Calculated properties

r2SCAN meta-GGA predicts that InGaPAs (Pm) (-3% biaxial strain in the (100) plane) has a calculated band gap of 0.74 eV.
DFT (PBEsol) gives CdVO3 (Cmmm) (remark: doubtful: two programs disagree under PBEsol) a calculated band gap of 0.00 eV.